First-principles data

LAK run on CsGa7 in R-3m, r2SCAN structure finished: ballistic conductance per area (across the (0001) plane) = 0.0489 ×10¹⁵ S/m², ballistic conductance per area (across the (10-10) plane) = 0.166 ×10¹⁵ S/m², ballistic conductance per area (across the (11-20) plane) = 0.167 ×10¹⁵ S/m², ballistic conductance per area (across the (10-11) plane) = 0.163 ×10¹⁵ S/m²
DFT (r2SCAN) run on near-interface O vacancy in HfO2/Si(001), 2.6 Å deep in a-HfO2 on the lower Si(001) face, interface 2, 3 Hf neighbours (remark: one site in one model; one charge is only metastable; the glass itself may hold the carrier; a lower structure may be missing; the same calculation in HSE06 missed its lab check) finished: transition level above valence band of Si (+2/+1) = 1.04 eV
r²SCAN-D4/SMD//B3LYP-D4 run on Ti-O bond-breaking step in wet etching of TiO2 (modeled by the Ti(OH)3-OTi(OH)3 cluster) by liquid water, hydrolysis in pure water, 3 additional explicit water molecules (remark: this method missed its lab check; the change with temperature is unreliable; the metal has fewer neighbors than in many solids, so may react far more easily than its film; the metal may hold too few waters; ωB97M-V's barriers on metals are below measured ones; forms with a further bridge, which can be much lower, were left out) finished: log10 of the Eyring rate per bond in s⁻¹ (80 °C, in pure water) = 5.5, log10 of the Eyring rate per bond in s⁻¹ (160 °C, in pure water) = 5.1
transition-state theory on r²SCAN+rVV10 run on amorphous hydrogenated carbon (a-C:H) containing 36 at.% hydrogen (C96H54 model), one NO molecule (remark: not checked against measurements; the glass is a bond-switching model; the search can miss sites where the gas takes an electron or reacts; uncertain by an order of magnitude or more; a real film may be far more permeable; in some cells a lower path may be missing, or the barrier is only a lower bound for its path, or the gas reacts beyond the saddle) finished: log10 of the permeability in mol/(m s Pa) (dilute gas, 200 °C, median over 5 cells) = -29.0, log10 of the permeability in mol/(m s Pa) (dilute gas, 400 °C, median over 5 cells) = -24.9
transition-state theory on r²SCAN+rVV10 run on clean (0001) surface of ruthenium, (cyclopentadienyl)trimethoxohafnium adsorbed on a full inhibitor layer of bis(dimethylamino)dimethylsilane (bound by SiMe2(NMe2)2 → SiC6H17N2* + ½ H2; 1.9 per nm²), less one molecule per cell,, 1.57 nm² supercell, gas pressure 10 Pa (remark: not checked against measurements; with estimated vibrations) finished: log10 of the equilibrium fractional coverage by the intact molecule, ignoring reactions (250 °C) = -2.0
r²SCAN-D4//PBE0-D3(BJ) run on the gas-phase reaction IrCp(CO)(NMe3) → IrCp(CO) + NMe3 (remark: not checked against measurements; a ground state's spin is unsure) finished: bond dissociation enthalpy at 298 K = 148.8 kJ/mol
DFT (r2SCAN) run on beta-Ga2O3 in No. 12, hydrogen–oxygen defect pair (H_i–O_i), charge +1, at a 3-fold site of O, C1 symmetry, atom: the defect's H, with 1 O as neighbours finished: single-atom (Einstein) wavenumber (stiffest axis, with all other atoms held) = 2761 cm-1, single-atom (Einstein) wavenumber (middle axis, with all other atoms held) = 1260 cm-1, single-atom (Einstein) wavenumber (softest axis, with all other atoms held) = 908 cm-1
PBE0-D3(BJ) run on gas-phase reaction ZrCl4(NMe3) → ZrCl4 + NMe3 (remark: not checked against measurements) finished: bond dissociation enthalpy at 298 K = 94.2 kJ/mol, reaction entropy at 298 K and 1 bar = 170 J/(mol K)